DFT results

| Crystal | Symmetry | Case | Method | Remark | Result | expt. |
|---|---|---|---|---|---|---|
| HfNb | #65 | - | LDA | - | N(E) within ~0.2 eV of EF 1.569 states/eV per atom; average Fermi velocity 4.401 10⁵ m/s | - |
| NaAgC2 | #123 | - | PBEsol | - | C13 3.99 GPa; C33 402.2 GPa; C44 3.26 GPa; ν_VRH 0.289 | - |
| Ag2RhCu | #99 | lattice parameters set to Ir2RhCu values | PBEsol | - | ab-plane electron-phonon resistivity at 300 K 10.40 μΩ cm; 300 K lattice-scattering resistivity along c 14.84 μΩ cm; electron-phonon coupling constant λ 0.228; electronic mean free path at T = 300 K 9.142 nm | - |
| C40 CrSi2 | P6222 | at 5 GPa | evGW@r2SCAN | - | theoretical minimum direct band gap 0.872 eV | CrSi2 (P6222) at ambient pressure: smallest direct gap = 0.67 eV (optical absorption) |
| Sn4STe3 | #12 | - | HSE06 | - | cell volume per atom 30.0 Å³/atom | - |
| GaAl3N4 | #160 | under 12 GPa pressure | vdW-DF3-opt1 | - | cell volume per atom 10.2 Å³/atom | - |
| In4NP2As | #25 | - | PET-OMAD-S (machine-learned potential) | - | cell volume per atom 23.1 Å³/atom | - |
| orthorhombic indium monosulfide | - | - | HSE06 | - | theoretical energy gap 1.62 eV | band gap = 1.9 eV (orthorhombic) |
| Cd3Ir2Ag | P4/mmm | - | SevenNet-0 (machine-learned potential) | - | cell volume per atom 18.0 Å³/atom | - |
| CaPtH2 | R-3m | - | PBEsol | - | ΔEf -0.56 eV atom⁻¹ | - |
| CuBrCl | #10 | - | rVV10 | - | cell volume per atom 23.7 Å³/atom | - |
| Ba2CaSiO5 | #111 | - | r2SCAN+D4 | doubtful: the cell and its end members may not have kept one structure | formation energy referenced to the P-43m phases of Ba3SiO5 and Ca3SiO5 61.56 meV per atom | - |